Calculated properties

- Al at the Σ5 (001) twist grain boundary in fcc Rh, substituting for Rh 1.1 Å from the boundary plane, one solute atom per 0.72 nm²: r²SCAN (remark: this method missed its lab check) energy of the segregated solute minus that of the solute on a substitutional site in bulk Rh -0.13 eV